[r2SCAN+rVV10] antipolar Pbca HfO2 (100) slab in vacuum (6 cation layers), planes indexed in a 10.0 × 5.2 × 5.0 Å lattice, strained by +1.5% along both in-plane axes, bare surfaces (remark: not checked against measurements): in-plane stress along the cell's 5.12 Å edge (of the equally strained bulk crystal, positive if tensile) = 6.47 GPa, in-plane stress perpendicular to the cell's 5.12 Å edge (of the equally strained bulk crystal, positive if tensile) = 6.93 GPa, in-plane shear stress magnitude along the cell's 5.12 Å edge (of the equally strained bulk crystal) = 0.00 GPa
[PBE0-D3(BJ)//ωB97X-D3(BJ)] the gas-phase dissociative electron attachment e⁻ + GaMe(iBu) → GaMe + iBu⁻ (remark: not checked against measurements): thermochemical threshold energy at 0 K = 1.39 eV
[PBEsol on HSE06 geometries] HfZrO4 in Pc, Sb on Hf's site, polar orthorhombic phase, Hf and Zr in alternate (001) planes, charge -2, spin 1/2, about C1 symmetry, nucleus: Zr with 7 O at 2.08 to 2.29 Å, 3.33 Å from the atom with the most spin (remark: hardly checked against measurements for such a metal; this charge is never the stable one; a lower, rearranged state exists; much of the isotropic part may be the PAW potential's error; the isotropic part is numerically unsure by about 3 MHz; the orbital term is left out, and may be large; the isotropic part lacks core polarization): isotropic ⁹¹Zr hyperfine coupling a = 31.1 MHz
[ωB97M-V//ωB97X-D3(BJ)] SH⁺ formation by elimination of neutral Ge(SH)3 from gas-phase Ge(SH)4⁺ (remark: not checked against measurements): dissociation energy at 0 K = 4.42 eV
[r2SCAN+rVV10] polar Pca2₁ Hf0.5Zr0.5O2 containing Ba on 3.12% of cation sites together with compensating O-site vacancies on 1.56% of O sites, (111)-oriented film at 0% biaxial strain, single Zr16Hf15BaO63 special quasirandom structure: density = 8.109 g/cm³, effective polar phonon frequency = 303 cm-1
[rev-vdW-DF2] reaction MoCp(CO)2(NO)* → Mo(CO)2(NO)* + (Cp)* on Mo(110) precovered with 11.4 H per nm², A = 1.75 nm² (remark: this method missed its lab check on clean surfaces' barriers; DFT didn't follow the whole path; the clean surface's value is doubtful): energy of the transition state less that on the clean surface, both relative to the gas = 2.38 eV
[RPBE] diffusion of the interstitial O along the Σ3 (112)[1-10] symmetric tilt grain boundary in CsCl-type RhAl (remark: not checked against measurements): segregation energy from the same defect in bulk RhAl (negative if bound) = -1.56 eV
[r2SCAN+rVV10] tetragonal (P42/nmc) ZrO2 with In on 3.12% of the cation sites and Nb on 3.12% of the cation sites, stress-free, one quasi-random Zr30InNbO64 cell (remark: this method missed its lab check): mean static permittivity (at fixed strain) = 52.7, lowest principal static permittivity (at fixed strain) = 18.3, middle principal static permittivity (at fixed strain) = 68.2, highest principal static permittivity (at fixed strain) = 71.5
[r2SCAN molecular dynamics] rearranged form of amorphous SiO2 with F, one impact of a neutral 15 eV Ar atom, incident along the normal, aimed at a point 0.1 Å from the highest Si atom, on a line that passes 0.89 Å from F 0.8 Å above the top and 0.10 Å from Si 0.4 Å below the top, slab at 0 K (remark: not checked against measurements; one trajectory, not a mean; a learned potential made the glass): number of the slab's bonds left broken = 0.00
[LDA] w-GaN:Lu with Lu at 16.7% of cation sites, (0001)-oriented film at -3% biaxial strain, single Ga40Lu8N48 special quasirandom structure (remark: not checked against measurements): lattice constant a = 3.141 Å, lattice constant c = 5.313 Å
[B2GP-PLYP-D3(BJ)//ωB97X-D3(BJ)] the gas-phase dissociative ionization e⁻ + Si(CH2Ph)F3 → SiF3⁺ + CH2Ph + 2 e⁻ (remark: not checked against measurements; spin-contaminated): thermochemical threshold energy at 0 K = 12.95 eV
[LC-ωPBE-D3(BJ)/SMD//B3LYP-D4] aqueous cleavage of the B-O bond of [B(OH)F2-OSiH3]⁻ (a cluster model of borosilicate glass) by F⁻, dissociative mechanism, 3 additional explicit waters, etchant concentration 1 mol/L (remark: this method missed its lab check; continuum solvation is poor at so high a charge): Gibbs energy barrier at 25 °C (largest rise from the reactants or any minimum reached first) = 138.6 kJ/mol, log10 of the Eyring rate per bond in s⁻¹ (25 °C, 1 mol/L of etchant) = -11.5
[transition-state theory on optB88-vdW//r2SCAN+rVV10] clean W(110) surface, reaction Mo(CO)6 → Mo(CO)5* + CO* at a full inhibitor layer of (dimethylamino)trimethylsilane (bound by SiMe3(NMe2) → SiC5H14N* + ½ H2; 2.0 per nm²), less one molecule per cell,, 10 Pa gas pressure, 1.48 nm² cell (remark: not checked against measurements; an upper limit; other bonds change too; with estimated vibrations): log10 of the net rate per site in s⁻¹, ignoring competing reactions (150 °C) = 4.2, log10 of the net rate per site in s⁻¹, ignoring competing reactions (250 °C) = 4.2, log10 of the net rate per site in s⁻¹, ignoring competing reactions (350 °C) = 4.1
[CCSD(T)//ωB97X-D3(BJ)] gas-phase dissociative electron attachment e⁻ + SnMeBr → SnBr + CH3⁻ (remark: not checked against measurements): thermochemical threshold energy at 0 K = 2.29 eV
[r2SCAN + Landauer transport] W substituting for Si at the Σ11 (113)[1-10] symmetric tilt grain boundary in fluorite CoSi2, GB solute coverage = 2.13 atoms nm⁻² (remark: this method missed its lab check on pure metals' clean boundaries; may not be converged): specific resistance added to the clean boundary's = 2.13 fΩ m², specific resistance = 4.11 fΩ m², mean electron reflection probability = 76.7 %, Landauer conductance per area = 0.1866 ×10¹⁵ S/m²
[detailed balance with unit sticking on r2SCAN+rVV10//rev-vdW-DF2] H2* on Al-terminated Al3Ta(110) (remark: the same calculation in rev-vdW-DF2 missed its lab check on binding energies): log10 of the desorption rate constant in s⁻¹ (200 °C) = 11.6, log10 of the desorption rate constant in s⁻¹ (300 °C) = 11.6, log10 of the desorption rate constant in s⁻¹ (400 °C) = 11.5
[r2SCAN-D4//PBE0-D3(BJ)] gas-phase reaction GaH → Ga + H (remark: not checked against measurements): bond dissociation enthalpy at 298 K = 268.2 kJ/mol
[LAK on r2SCAN geometries] gallium zinc oxide (amorphous, 2 Ga per 1 Zn), Ga atom (bonded to 4 O; 3.39 Å from the defect) at an O vacancy holding one H (charge -1; as H on metal; the missing O was bonded to 3 Ga; nearest metals Ga at 1.4 Å, Ga at 1.6 Å, Ga at 2.2 Å, Ga at 3.4 Å and Zn at 3.4 Å) (remark: such values missed their lab check; a learned potential made the glass; metals trap two of the electrons, and in HSE06 such forms are almost never as stable as charge +1): quadrupole coupling C_Q of ⁷¹Ga = 19.2 MHz
[r2SCAN+rVV10] rutile TiO2, (001) film clamped to the lattice of MoO2, space group I-4, the ideal rutile cell's axes a ≤ b (remark: not checked against measurements): lattice constant a = 4.848 Å, lattice constant b = 4.848 Å, lattice constant c = 2.883 Å, volume per formula unit = 33.88 Å³
[ωB97M-V//r2SCAN+rVV10] fluorine-terminated bixbyite-type In2O3(111) with a F surface density of 3.4 nm⁻², reaction In* + 3 F* + 3 H(Me2amd)(g) → In vacancy + In(Me2amd)3(g) + 3 HF(g) (Me2amd = N,N'-dimethylacetamidinate) at a top In atom (originally bonded to 3 O and 3 F), cell area 1.78 nm² (remark: r2SCAN+rVV10 missed its lab check on which materials etch): overall reaction energy per atom removed = 6.08 eV
[r2SCAN-D4//ωB97X-D3(BJ)] gaseous PtOF⁻, triplet, anion of: fluorooxoplatinum (remark: the singlet is spin-contaminated, so the true gap is probably about twice this): electronic energy of the singlet relative to the triplet = 0.31 eV
[transition-state theory on r2SCAN+rVV10] OH-terminated amorphous Al2O3 (7.2 OH nm⁻²), reaction SiMe2(tBu)(NMe2) → SiMe2(tBu)* + NMe2* (SiMe2(tBu)(NMe2) = (tert-butyl)(dimethylamino)dimethylsilane), 10 Pa gas pressure, 1.11 nm² cell (remark: this method missed its lab check on sticking probabilities; a lower path may exist; one patch of a glass that a learned potential made; other bonds change too; the slab has a lower form; with estimated vibrations): log10 of the net rate per site in s⁻¹, ignoring competing reactions (150 °C) = -18.0, log10 of the net rate per site in s⁻¹, ignoring competing reactions (250 °C) = -15.3, log10 of the net rate per site in s⁻¹, ignoring competing reactions (350 °C) = -13.5, log10 of the net rate per site in s⁻¹, ignoring competing reactions (450 °C) = -12.2
[ωB97M-V//r2SCAN+rVV10] tBuCOOH adsorbed on bare α-MoO3(010), coverage 0.77 per nm², intact: adsorption energy (negative if bound) = -0.55 eV
[r2SCAN] NbAs in I4_1md, isolated 1.77 nm thick (001) slab, thickness: 12 atomic layers, termination: asymmetric (Nb on top), top-side adsorbate: ordered O at 8.3 atoms/nm², temperature: 300 K, transport axis: in-plane <100> with the higher conductance (remark: not checked against measurements; for the clean film: magnetic here, unlike the bulk, perhaps spuriously): ratio to the clean film's ballistic conductance (along the same crystal direction) = 1.02